Calculated properties

rev-vdW-DF2 on r2SCAN+rVV10 geometries predicts that the reaction Si-O + H2 → Si-H + H-O of one molecule with one Si-O bond in organosilicate glass (SiCOH) with 25% of its bridges as Si-CH$_2$-Si (Si$_{32}$C$_{16}$O$_{48}$H$_{32}$ model) (single typical site: bond length 1.63 Å, Si under attack with 4 O neighbors, departing O with 2 Si neighbors and a bond angle of 144°) (remark: the same calculation in r2SCAN+rVV10 missed its lab check on reaction energies; the glass is a bond-switching model) has a reaction energy relative to the gas-phase molecule and the pristine glass (negative = exothermic) of 1.49 eV.

DD-RSH-CAM predicts that Ga at the Hf position ($\mathrm{Ga_{Hf}}$) in CdI2-type HfS$_2$ (remark: this method missed its lab check) has a (-1/+1) defect level above the top of the valence band of 0.34 eV and a (-1/+1) defect level below the bottom of the conduction band of 1.71 eV.

RPBE//rev-vdW-DF2 gives HCHO adsorbed on Al-terminated γ-TiAl(110) (remark: the same calculation in rev-vdW-DF2 missed its lab check on binding energies) a ΔG$_{ads}$ (harmonic approximation, 200 °C, 10 Pa) of 0.10 eV, a ΔG$_{ads}$ (harmonic approximation, 300 °C, 10 Pa) of 0.36 eV and a ΔG$_{ads}$ (harmonic approximation, 400 °C, 10 Pa) of 0.62 eV.

DFT-r2SCAN gives a Ga atom (bonded to 4 O; 2.96 Å from the defect) at an O vacancy (charge 0; the missing O was bonded to 1 In and 2 Ga; nearest metals Ga at 1.6 Å, Ga at 1.7 Å, In at 2.0 Å, Ga at 3.0 Å and Ga at 3.3 Å) in amorphous In-Ga-Zn-O (In:Ga:Zn = 1:4:1) (remark: such values missed their lab check; a learned potential made the glass) a gallium-71 quadrupolar coupling C_Q of 12.8 MHz and an electric field gradient asymmetry parameter of 0.81.

PBEsol ΔSCF on r2SCAN+rVV10 geometries predicts that a Cl atom (in Cl3H2HfO3Zr; bonded to Zr; accepting an H bond from O; one of 3 alike) of the adsorbed product of the step Hf-O-H* + ZrCl4 → Hf-O-ZrCl3* + HCl (earlier: HfCl4 binds at O-H and loses Cl as HCl, then H2O replaces the grafted group's Cl with OH, releasing HCl (three times)) on α-cristobalite SiO$_2$(101) slab with single (Q3) silanols at a coverage of 4.9 nm⁻² (surface coverage 0.61 nm⁻²) (remark: its lab check passed, but had no case like this; the product may have lower forms) has a Cl 2p3/2 binding energy (referenced to the vacuum level of the adsorbate-free surface, calibrated to one measured line) of 204.59 eV.

ωB97M-V/C-PCM//B3LYP-D4 predicts that the silicon nitride wet-etch step in which aqueous H$_3$O⁺ breaks the Si-N bond of the model cluster Si(NH$_2$)$_2$(OH)-NHSiH$_3$ by acid hydrolysis (no further explicit waters, etchant at 1 mol/L, associative path) (remark: this method missed its lab check; with so few waters the separated reactants lie too high, so the etchant seems too reactive) has a Gibbs free energy change from the separated reactants to the product complex at 25 °C of -135.0 kJ/mol.

HSE06 ΔSCF on r2SCAN geometries gives a C–Cl defect pair ($\mathrm{C_{Si}}$–$\mathrm{Cl_{C}}$) in 4H-SiC (4H polytype, charge +1, on the C site with 4 Si at 1.88 to 1.90 Å and the Si site with 4 C at 1.88 to 1.89 Å, atom: Cl with 3 Si at 2.24 Å and 1 C at 2.65 Å, part of the defect) (remark: such values missed their lab check, which had only other elements) a Cl 2p core-level binding energy shift relative to substitutional Cl on the C site in charge state +3 of -1.30 eV.

r2SCAN+rVV10 gives polar Pca2₁ Hf$_{0.5}$Zr$_{0.5}$O$_2$ containing Ca on 6.25% of cation sites together with compensating O-site vacancies on 3.12% of O sites (film orientation (111), 0% biaxial strain, Hf$_{15}$Zr$_{15}$Ca$_2$O$_{62}$ simulation cell, one quasi-random structure) an effective coordination number of Ca of 5.9, a mean bond distance of Ca to its bonded neighbours of 2.309 Å, an effective coordination number of Hf of 6.6, a mean bond distance of Hf to its bonded neighbours of 2.125 Å, an effective coordination number of Zr of 6.5 and a mean bond distance of Zr to its bonded neighbours of 2.139 Å.

PBEsol + non-self-consistent spin-orbit coupling on rescaled r2SCAN geometries gives a self-supporting film (orientation (110), thickness 0.67 nm) of W [Im$\bar{3}$m] ([1$\bar{1}$$\bar{1}$] transport, 3 ML slab, 300 K) (remark: not checked against measurements) a conductance per unit width in the ballistic limit of 11.8 G₀/nm, a Sharvin conductance per unit cross section G$_{Sh}$/A of 1.37 ×10¹⁵ S/m², a ballistic conductance per area normalized to the bulk value of 1.57 and a relative conductivity σ/σ$_{bulk}$ (constant-τ approximation, same τ for both) of 1.10.

transition-state theory on ωB97M-V//r2SCAN+rVV10 predicts that the reaction Mo(cht)(CO)2* + H2 → MoH(cht)(CO)2* + H* (with that H on an atom that held the fragment) on amorphous Si$_3$N$_4$ surface with NH$_2$ and NH densities of 4.3 and 4.3 nm⁻², respectively, bearing Mo(cht)(CO)$_2$* formed from Mo(cht)(CO)$_3$ by CO elimination (lateral cell area 1.16 nm², under 10 Pa of gas) (remark: not checked against measurements; a lower path may exist; its edge-sharing tetrahedra may be unusually reactive; one patch of a glass that a learned potential made; other bonds change too; the adsorbed and transition states count from slightly different forms of the surface; the product can fall back, so it assumes a further step that takes 1 s; the reference surface relaxed to a lower form; the slab has a lower form; with estimated vibrations) has a log10(r$_{net}$ / s⁻¹) per site at 150 °C, competing reactions neglected of -18.7, a log10(r$_{net}$ / s⁻¹) per site at 250 °C, competing reactions neglected of -17.2, a log10(r$_{net}$ / s⁻¹) per site at 350 °C, competing reactions neglected of -16.2 and a log10(r$_{net}$ / s⁻¹) per site at 450 °C, competing reactions neglected of -15.5.

DFT-r2SCAN gives the L12 Al3Sc(111) / 3 atomic planes of Ta-terminated rock-salt TaN(111) / L12 Al3Sc(111) junction (written from the bottom layer up, lattice-matched with 4:13:4 surface cells, strains up to 2.1%, close-packed rows misoriented by 14° at the lower interface and 14° at the upper, upper lead in the same crystal orientation as the lower) (remark: an idealized interface) an interface distance d$_{int}$ between TaN and the bottom Al$_3$Sc of 2.41 Å, a smallest aluminum-nitrogen distance between the lower Al$_3$Sc and the TaN of 3.58 Å, a smallest aluminum-tantalum distance between the lower Al$_3$Sc and the TaN of 2.65 Å, a smallest scandium-nitrogen distance between the lower Al$_3$Sc and the TaN of 3.77 Å and a smallest scandium-tantalum distance between the lower Al$_3$Sc and the TaN of 2.84 Å.

r2SCAN+rVV10 gives polar orthorhombic (Pca21) Hf0.5Zr0.5O2 with Ga on 6.25% of the cation sites and Ta on 6.25% of the cation sites (stress-free, one quasi-random Hf14Zr14Ga2Ta2O64 cell, uniform polarization reversal with oxygen crossing the cation planes, through Pbcm) (remark: not checked against measurements) a transition-state energy for polarization switching, relative to the initial polar state of 140.7 meV per formula unit, an energy of the switched state relative to the initial state, with the dopant sites unchanged of 3.1 meV per formula unit and a spontaneous polarisation along c, taken as half the switched charge of 72.3 μC/cm².

HSE06 on r2SCAN geometries predicts that an O atom (bonded to 1 In, 1 Ga and 2 Zn; 2.50 Å from the defect) at interstitial H (charge +1; as a hydroxyl; nearest metals Ga at 2.5 Å, In at 2.5 Å, In at 2.5 Å, Zn at 2.7 Å and In at 3.3 Å) in amorphous In-Ga-Zn-O (In:Ga:Zn = 4:1:1) (remark: such values missed their lab check; a learned potential made the glass; the sign means little, as η is near 1) has a ¹⁷O quadrupolar coupling constant C_Q of 3.19 MHz.

DFT-r2SCAN predicts that an interstitial Ta atom ($\mathrm{Ta_{i}}$) in monoclinic HfO$_2$ [P2$_1$/c] (net spin moment: 0 μB for charge +1, 1 μB for charge 0) (remark: the host also self-traps holes; from an extrapolated curve; such barriers missed their lab check, and real ones can be far lower) has a Marcus activation energy for hole capture by the defect in charge state 0 of 2.05 eV.

ωB97M-V//r2SCAN+rVV10 gives InMe3 adsorbed on Si0.5Ge0.5(100), with OH on each dimer's Si and H on its Ge, on alternate sides of the row (coverage 0.82 per nm², reacted: split into InC2H6 (on Ge and O) and CH3 (on Si), 1 In-C bond opened) (remark: not checked against measurements; one random arrangement of the alloy; other products may be lower) an E$_{ads}$ for reactive adsorption from the gas phase (negative if exothermic) of -1.46 eV.

CCSD(T)//ωB97X-D3(BJ) gives gaseous TeI4 (name: tellurium tetraiodide) (remark: not checked against measurements) a vertical ionization potential of 8.30 eV, an adiabatic ionization energy (rearranged cation) of 7.91 eV and an EA (adiabatic) of 3.58 eV.

r2SCAN ΔSCF on r2SCAN+rVV10 geometries predicts that an N atom (in C6H18HfN3; bonded to 2 C and Hf; accepting an H bond from N; one of 3 alike) of the adsorbed product of the step N-H* + Hf(NMe2)4 → N-Hf(NMe2)3* + HNMe2 on TiN(111) with NH adsorbed at 100% of the lattice positions that the next N atoms would occupy (surface coverage 1.08 nm⁻²) (remark: not checked against measurements; an idealized termination; the product may have lower forms; the hole is probably overscreened in this small cell) has a binding-energy shift ΔE$_B$ of the N 1s level from that of N bound to 2 C and Hf in gaseous Hf[N(CH3)2]4 after addition of the adsorbate-free surface's work function φ of -2.53 eV and a final-state (screening) part of the N 1s shift (relative to N bonded to 2 C and Hf in gaseous Hf(NMe2)4, after adding the adsorbate-free surface's work function) of -1.43 eV.

r2SCAN ΔSCF predicts that an In atom (neighbours O at 2.07, 2.11, 2.11, 2.22 and 2.22 Å; nearest metal Ga at 3.27 Å; 2.59 Å from the defect) at interstitial H (charge +1; as a hydroxyl; nearest metals In at 2.6 Å, In at 2.8 Å, In at 2.9 Å, In at 3.0 Å and Ga at 3.1 Å) in amorphous In-Ga-Zn-O (In:Ga:Zn = 2:2:1) (remark: not checked against measurements; a learned potential made the glass; without the cell's charged background, about 0.2 eV higher per unit of positive charge) has an In 3d XPS binding energy shift vs. the mean over In atoms in the defect-free film of 0.43 eV.

r2SCAN + a Boltzmann size-effect model predicts that CaPd$_5$ [P6/mmm] ((10$\bar{1}$1)-oriented single crystal, current direction [$\bar{1}$2$\bar{1}$0], completely diffuse boundary scattering at the surfaces) (remark: not checked against measurements; its bulk resistivity comes from a calculation that missed its lab check) has a resistivity of a 5 nm wide square wire at 295 K of 44.0 uOhm cm, a resistivity of a 10 nm wide square wire at 295 K of 33.2 uOhm cm and a resistivity of a 20 nm wide square wire at 295 K of 27.4 uOhm cm.

ωB97M-V without VV10//ωB97X-D3(BJ) gives gaseous Ti(CH2SiMe3)Cl3 (name: trichloro(trimethylsilylmethyl)titanium) (remark: not checked against measurements) an isotropic static electronic polarizability of 23.0 Å^3.

scalar-relativistic LDA predicts that an isolated neutral Ne–Ni atom pair (lowest electronic state found, relative to the separated-atom limit) (remark: not checked against measurements) has an interatomic potential energy U(r) at r = 0.15 Å of 9531.4 eV, an interatomic potential energy U(r) at r = 0.2 Å of 5408.8 eV, an interatomic potential energy U(r) at r = 0.25 Å of 3395.1 eV, an interatomic potential energy U(r) at r = 0.3 Å of 2292.9 eV, an interatomic potential energy U(r) at r = 0.35 Å of 1547.3 eV and an interatomic potential energy U(r) at r = 0.4 Å of 1057.8 eV.

ωB97M-V//ωB97X-D3(BJ) predicts that the dissociation of gaseous GeF$_3$Br⁺ into GeF$_3$ and Br⁺ (remark: not checked against measurements) has a dissociation energy at 0 K of 3.32 eV.

DFT-r2SCAN gives a S–S defect pair ($\mathrm{S_{O}}$–$\mathrm{S_{O}}$) in zincite (ZnO) (charge state +2) (remark: such values missed their lab check, which had only other elements) an initial-state chemical shift of the zinc 2p binding energy for one atom 2.1 Å from the centre of the defect, referenced to the perfect lattice of 2.66 eV, an initial-state ΔE$_B$(Zn 2p) w.r.t. perfect crystal (avg. of 2 atoms at r = 2.8 Å from defect center, lower-valued of 2 site types at this r) of 1.37 eV, a Zn 2p BE(defective) − BE(pristine), initial state only, 2-atom mean for the higher-valued of 2 kinds of site at 2.8 Å from the defect centre of 1.46 eV, a mean initial-state Zn 2p binding energy shift of 2 atoms at 3.7 Å from the defect centre, relative to the pristine crystal of 1.79 eV and an initial-state chemical shift of the zinc 2p binding energy for one atom 4.6 Å from the centre of the defect, referenced to the perfect lattice of 0.97 eV.

rev-vdW-DF2//r2SCAN+rVV10 predicts that dicarbonyl(cyclopentadienyl)cobalt adsorbed on a full inhibitor layer of bis(dimethylamino)dimethylsilane (bound by SiMe2(NMe2)2 → SiC6H17N2* + ½ H2; 1.9 per nm²) on Ru(0001) (clean surface) (1.57 nm² supercell) (remark: not checked against measurements; it binds more strongly between the inhibitors) has a ΔE$_{ads}$ for the molecularly adsorbed state (negative = stable) of -0.45 eV.

ωB97M(2)//PBE0-D3(BJ) predicts that the gas-phase reaction IrF5 → IrF4 + F (remark: not checked against measurements) has a Δ$_r$H(298 K) of 180.8 kJ/mol.

one-shot HSE06 on r2SCAN+rVV10 orbitals and geometries predicts that an isolated slab with 6 metal-atom layers built from bulk P21/c HfO$_2$ in the ($\bar{1}$11) orientation (2×1 cell, bare, doped with 1 Si for Hf per 87 Å² cell, dopants in the outermost cation layer) (remark: the same calculation in r2SCAN+rVV10 missed its lab check) has a Si segregation energy relative to the slab centre (negative if favourable) of -1.345 eV per Si.

RPBE ΔSCF on r2SCAN+rVV10 geometries gives a surface Co atom (bonded to 7 Si, and to Si of the adsorbate; 0.4 Å below the adsorbate-free surface's top heavy atom) beside reacted Si2Cl6 (split into Cl5Si2 (on Co) and Cl (on Co and Si)) on uncovered (111) face of CoSi$_2$ with a terminal silicon–cobalt–silicon trilayer (surface coverage 0.91 nm⁻²) (remark: its lab check passed, but had no case like this; other products may be lower) a Co 2p3/2 BE shift from the substrate signal of 0.12 eV.

rev-vdW-DF2 with HSE06 band edges predicts that As at the Zr position ($\mathrm{As_{Zr}}$) in polar orthorhombic ZrO$_2$ (chemical potentials referenced to the elemental phases) (remark: not checked against measurements) has a formation energy for E$_F$ in the middle of the band gap of 7.51 eV and a lowest-formation-energy charge state at midgap of -1 e.

r2SCAN-D4//ωB97X-D3(BJ) gives gaseous AcOtBu (name: tert-butyl acetate) (remark: this method's mean absolute error is over its lab check's limit) a vertical ionization potential of 9.42 eV.

r2SCAN-D4/SMD//B3LYP-D4 gives Si–C bond scission in Si(CH$_3$)$_3$-CH$_3$, a molecular model of low-k organosilicate glass, via acidic hydrolysis with H$_3$O⁺ in water (3 additional explicit water molecules, 1 M etchant, dissociative pathway) (remark: this method missed its lab check; probably too high, as the hydronium must stay beside the bond) a free energy of the pre-reaction complex with respect to the isolated reactants at 25 °C of 31.5 kJ/mol, a Gibbs energy of the first transition state relative to the separated reactants (Si-C breaks and H transfer, 25 °C) of 144.3 kJ/mol, a G$_{rel}$ of the intermediate (bond cleaved without replacement, T = 25 °C, isolated reactants as zero) of 128.1 kJ/mol, a free energy of the Si–O bond-forming/H-transfer transition state TS2 at 25 °C relative to the reactants at infinite separation of 136.3 kJ/mol and a Gibbs free energy change from the separated reactants to the product complex at 25 °C of -61.4 kJ/mol.

HSE06 on r2SCAN geometries gives an O atom (bonded to 3 Zn; 3.73 Å from the defect) at an O vacancy holding one H (charge -1; as H on metal; the missing O was bonded to 4 Zn; nearest metals Zn at 1.1 Å, Zn at 1.6 Å, Zn at 2.2 Å, Zn at 3.2 Å and Zn at 3.3 Å) in amorphous In-Ga-Zn oxide (In:Ga:Zn = 1:1:4) (remark: such values missed their lab check; a learned potential made the glass; metals trap two of the electrons, and in HSE06 such forms are almost never as stable as charge +1; includes a lasting rearrangement of the glass) a ¹⁷O quadrupolar coupling constant C_Q of 4.30 MHz.

r2SCAN+rVV10 predicts that the reaction H(g) → H(surface) on initially clean NiSi(010) (Pnma setting, b the shortest axis) after adsorption of 28.3 H/nm² (1.13 nm² surface cell) (remark: not checked against measurements; a rebuilt layer, which a real surface needn't reach; the starting surface has a lower form) has a mean ΔE$_{rxn}$ from zero up to this coverage of -2.49 eV.